Calculated properties

At the r2SCAN meta-GGA level, CaIr4Ge6 (I-42m, tetragonal) shows a partial DOS of Ca 3d states at EF per eV and Ca atom of 0.085, a partial DOS of Ir 5d states at EF per eV and Ir atom of 0.14, a partial DOS of Ge 4s states at EF per eV and Ge atom of 0.016 and a partial DOS of Ge 4p states at EF per eV and Ge atom of 0.14. According to r2SCAN meta-GGA, BiMn2GaS6 (P2_1/m, monoclinic) has a partial DOS of Bi 6s states at EF per eV and Bi atom of 0.017, a partial DOS of Bi 6p states at EF per eV and Bi atom of 0.048, a partial DOS of Mn 3d states at EF per eV and Mn atom of 0.47, a partial DOS of Ga 4s states at EF per eV and Ga atom of 0.010, a partial DOS of Ga 4p states at EF per eV and Ga atom of 0.027 and a partial DOS of S 3p states at EF per eV and S atom of 0.31. At the r2SCAN+rVV10 level, MoHS (P2_1/m, monoclinic) shows a partial DOS of Mo 4d states at EF per eV and Mo atom of 0.74, a partial DOS of H 1s states at EF per eV and H atom of 0.019 and a partial DOS of S 3p states at EF per eV and S atom of 0.13. At the r2SCAN meta-GGA level, Zr2PtGa (P21/m) shows a partial DOS of Zr 4d states at EF per eV and Zr atom of 1.25, a partial DOS of Pt 5d states at EF per eV and Pt atom of 0.26, a partial DOS of Ga 4s states at EF per eV and Ga atom of 0.024 and a partial DOS of Ga 4p states at EF per eV and Ga atom of 0.29. At the r2SCAN meta-GGA level, CrIr2Pt (P4/mmm, tetragonal) shows a partial DOS of Cr 3d states at EF per eV and Cr atom of 0.87, a partial DOS of Ir 5d states at EF per eV and Ir atom of 0.75 and a partial DOS of Pt 5d states at EF per eV and Pt atom of 0.45. According to r2SCAN meta-GGA, La3Y3Au4 (Amm2, orthorhombic) has a partial DOS of La 5d states at EF per eV and La atom of 1.18, a partial DOS of La 4f states at EF per eV and La atom of 0.13, a partial DOS of Y 4d states at EF per eV and Y atom of 1.09 and a partial DOS of Au 5d states at EF per eV and Au atom of 0.060. According to r2SCAN meta-GGA, Sc3Zr3NiTe2 (P-62m) has a partial DOS of Sc 3d states at EF per eV and Sc atom of 0.88, a partial DOS of Zr 4d states at EF per eV and Zr atom of 0.76, a partial DOS of Ni 3d states at EF per eV and Ni atom of 0.45, a partial DOS of Te 5s states at EF per eV and Te atom of 0.006 and a partial DOS of Te 5p states at EF per eV and Te atom of 0.037. According to r2SCAN+rVV10, GeSb4Te4 (P-3m1, trigonal) has a partial DOS of Ge 4s states at EF per eV and Ge atom of 0.00, a partial DOS of Ge 4p states at EF per eV and Ge atom of 0.070, a partial DOS of Sb 5s states at EF per eV and Sb atom of 0.001, a partial DOS of Sb 5p states at EF per eV and Sb atom of 0.035, a partial DOS of Te 5s states at EF per eV and Te atom of 0.002 and a partial DOS of Te 5p states at EF per eV and Te atom of 0.015. At the r2SCAN meta-GGA level, CaAgO2 (C2/m, monoclinic) shows a partial DOS of Ag 4d states at EF per eV and Ag atom of 0.038, a partial DOS of Ca 3d states at EF per eV and Ca atom of 0.002 and a partial DOS of O 2p states at EF per eV and O atom of 0.026. According to r2SCAN meta-GGA, Ag12Au3In (P4/mmm, tetragonal) has a partial DOS of Ag 4d states at EF per eV and Ag atom of 0.042, a partial DOS of Au 5d states at EF per eV and Au atom of 0.061, a partial DOS of In 5s states at EF per eV and In atom of 0.12 and a partial DOS of In 5p states at EF per eV and In atom of 0.48. At the r2SCAN meta-GGA level, CaLaCu2Ge4 (Amm2, orthorhombic) shows a partial DOS of Ca 3d states at EF per eV and Ca atom of 0.21, a partial DOS of La 5d states at EF per eV and La atom of 0.44, a partial DOS of La 4f states at EF per eV and La atom of 0.077, a partial DOS of Cu 3d states at EF per eV and Cu atom of 0.13, a partial DOS of Ge 4s states at EF per eV and Ge atom of 0.044 and a partial DOS of Ge 4p states at EF per eV and Ge atom of 0.29. According to r2SCAN+rVV10, AmCdBi2 (I4/mmm) has a partial DOS of Am 6d states at EF per eV and Am atom of 0.20, a partial DOS of Am 5f states at EF per eV and Am atom of 0.57, a partial DOS of Cd 4d states at EF per eV and Cd atom of 0.006, a partial DOS of Bi 6s states at EF per eV and Bi atom of 0.025 and a partial DOS of Bi 6p states at EF per eV and Bi atom of 0.34. According to r2SCAN meta-GGA, La2AgSn (P4/mmm) has a partial DOS of La 5d states at EF per eV and La atom of 0.96, a partial DOS of La 4f states at EF per eV and La atom of 0.090, a partial DOS of Ag 4d states at EF per eV and Ag atom of 0.059, a partial DOS of Sn 5s states at EF per eV and Sn atom of 0.018 and a partial DOS of Sn 5p states at EF per eV and Sn atom of 0.30. At the r2SCAN meta-GGA level, Cu5SiSb (P4/mmm, tetragonal) shows a partial DOS of Cu 3d states at EF per eV and Cu atom of 0.089, a partial DOS of Si 3p states at EF per eV and Si atom of 0.43, a partial DOS of Sb 5s states at EF per eV and Sb atom of 0.045 and a partial DOS of Sb 5p states at EF per eV and Sb atom of 0.34. At the r2SCAN meta-GGA level, Pd3CuZn2 (Cmmm, orthorhombic) shows a partial DOS of Pd 4d states at EF per eV and Pd atom of 0.20, a partial DOS of Cu 3d states at EF per eV and Cu atom of 0.11 and a partial DOS of Zn 3d states at EF per eV and Zn atom of 0.006. According to r2SCAN meta-GGA, MgTi2Ni3 (P4/mmm, tetragonal) has a partial DOS of Ti 3d states at EF per eV and Ti atom of 1.10 and a partial DOS of Ni 3d states at EF per eV and Ni atom of 0.50.